InAl3As3Sb [P3m1], (11-20) surface, 6.2 Å film by GAM (remark: doubtful: it includes the strain energy of another functional's geometry) -> surface formation energy 0.44 J/m^2
NOP [I212121, orthorhombic] by PBE0 -> calculated largest eigenvalue gap in the neighborhood of the Fermi level 7.573 eV, calculated occupied-unoccupied gap 7.573 eV
Ca3GaMg2 [Cmmm, orthorhombic], (010) slab, 16.1 Å film by DFT (r2SCAN) -> electron work function 2.97 eV
Pb5SSe2Te2 [I4mm, tetragonal], (010) slab, 9.3 Å film by hybrid DFT (HSE06) -> ionisation energy 4.75 eV